DFT results

orthorhombic InNi2Y (Pmma, orthorhombic)
functional: r²SCAN
ΔE_f: -0.47 eV/atom

orthorhombic CdCsBSe3 (Aem2, orthorhombic)
functional: r²SCAN
ΔE_f: -0.74 eV/atom

orthorhombic AlNaK2P2 (Ibam, orthorhombic)
functional: HSEsol
ΔE_f: -0.63 eV/atom

monoclinic Ni2CoB2 (C2/m, monoclinic)
functional: r²SCAN
ΔE_f: -0.24 eV/atom

orthorhombic Mo2AuS4Br (Pmc2_1, orthorhombic)
functional: r²SCAN+rVV10
ΔE_f: -0.74 eV/atom

hexagonal AlNi6Ti (P-6m2, hexagonal)
functional: r²SCAN
ΔE_f: -0.40 eV/atom

trigonal Fe4BaO7 (P312, trigonal)
functional: r²SCAN
ΔE_f: -1.97 eV/atom

CaTiF6 (Imma)
functional: r²SCAN
ΔE_f: -3.82 eV/atom

orthorhombic KP4N7 (Pnma, orthorhombic)
functional: r²SCAN
ΔE_f: -0.65 eV/atom

triclinic VAl2BeO6 (P-1, triclinic)
functional: r²SCAN+U
ΔE_f: -2.99 eV/atom

rhombohedral MgCaP2S6 (R3, rhombohedral)
functional: r²SCAN
ΔE_f: -1.04 eV/atom

rhombohedral K3SbSe4 (R3c, rhombohedral)
functional: r²SCAN+rVV10
ΔE_f: -1.03 eV/atom

monoclinic Zr2K2O5 (C2/c, monoclinic)
functional: r²SCAN
ΔE_f: -3.06 eV/atom

monoclinic Ga2PtBr8 (C2/m, monoclinic)
functional: r²SCAN+rVV10
ΔE_f: -0.73 eV/atom

hexagonal TaRbTe3 (P6_3/mmc, hexagonal)
functional: r²SCAN+rVV10
ΔE_f: -0.68 eV/atom

tetragonal Au2HgS2 (P4_12_12, tetragonal)
functional: r²SCAN+rVV10
ΔE_f: -0.14 eV/atom